Computed values

Q: What does DFT-HSE06 give for Na3Dy2TmTe6 in C2/m (remark: 4f levels left out)?
A: The calculated band gap is 1.79 eV.

Task: estimate the DFT-HSE06 result for La2Br5Cl in Pm.
Answer: calculated band gap 4.72 eV

Task: estimate the r2SCAN+rVV10 result for La6P5Te in C2/m.
Answer: calculated band gap 0.00 eV

Task: estimate the DFT-HSE06 result for RbCaCoH6 in F-43m.
Answer: calculated band gap 4.28 eV

Task: estimate the DFT-r2SCAN result for Rb2LiLuF6 in Fm-3m.
Answer: calculated band gap 7.15 eV

Q: What does DFT-HSE06 give for NdYS3 in Pnma (remark: 4f levels left out)?
A: The calculated band gap is 1.53 eV.

Q: What does DFT-HSE06 give for TaPtS5 in Cmcm?
A: The calculated band gap is 0.00 eV.

Q: What does DFT-HSE06 give for NiRhTaO6 in P42nm?
A: The calculated band gap is 1.16 eV.

Q: What does DFT-HSE06 give for C10H7BF2N2O2 in P-1?
A: The calculated band gap is 3.16 eV.

Q: What does r2SCAN+rVV10 give for CrSiTe4 in C2/m?
A: The calculated band gap is 0.00 eV.

Q: What does DFT-r2SCAN give for Na3Mn2ScSe6 in C2/m?
A: The calculated band gap is 0.00 eV.

Task: estimate the DFT-HSE06 result for Re4Ge7 in P-4c2.
Answer: calculated band gap 1.35 eV

Measurements on AgAlO2 (Pna21) find a band gap of 2.95 eV (orthorhombic β).
Task: estimate the DFT-HSE06 result for beta-AgAlO2.
Answer: calculated band gap 2.39 eV

Task: estimate the DFT-HSE06 result for K3In2RhO6 in C2/m.
Answer: calculated band gap 3.33 eV

Q: What does DFT-HSE06 give for NaBiPaS4 in Imma?
A: The calculated band gap is 2.18 eV.

Task: estimate the DFT-r2SCAN result for Sc3Nb in I4/mmm.
Answer: calculated band gap 0.00 eV

Q: What does DFT-HSE06 give for Sr2MgAs2 in Ibam?
A: The calculated band gap is 1.90 eV.

Task: estimate the DFT-HSE06 result for C17H20N2O in P1.
Answer: calculated band gap 4.42 eV

Task: estimate the DFT-HSE06 result for RbBa2PuO6 in P2_1/c.
Answer: calculated band gap 3.42 eV

Q: What does DFT-HSE06 give for AgHf2S4 in Fd-3m?
A: The calculated band gap is 0.00 eV.

Q: What does GW (G₀W₀@r2SCAN) give for GaO in P4_12_12?
A: The calculated band gap is 5.68 eV.

Task: estimate the DFT-HSE06 result for C13H15ClO7 in P1.
Answer: calculated band gap 3.14 eV

Q: What does DFT-HSE06 give for K2PbThS4 in P2/m?
A: The calculated band gap is 2.50 eV.

Task: estimate the DFT-HSE06 result for BaGaF5 in C2/c.
Answer: calculated band gap 8.32 eV

Task: estimate the r2SCAN+rVV10 result for Y4BiSe2 in Cmcm.
Answer: calculated band gap 0.00 eV

Task: estimate the DFT-r2SCAN result for La2ScSi2 in P4/mbm.
Answer: calculated band gap 0.00 eV

Task: estimate the DFT-HSE06 result for ZrPd5Sn in P4/mmm.
Answer: calculated band gap 0.00 eV

Q: What does DFT-r2SCAN give for Ba5AgAu2 in I4/mcm?
A: The calculated band gap is 0.00 eV.

Q: What does DFT-HSE06 give for La4PtTe2S in P2/m?
A: The calculated band gap is 0.00 eV.

Task: estimate the DFT-r2SCAN result for TiMn2Pd8 in C2/m.
Answer: calculated band gap 0.00 eV

In the lab, PbO2 (β, P42/mnm) shows an optical gap of 1.7 eV.
Task: estimate the DFT-HSE06 result for alpha-PbO2.
Answer: calculated band gap 0.20 eV

Q: What does DFT-r2SCAN give for MgTaPd6 in P4/mmm?
A: The calculated band gap is 0.00 eV.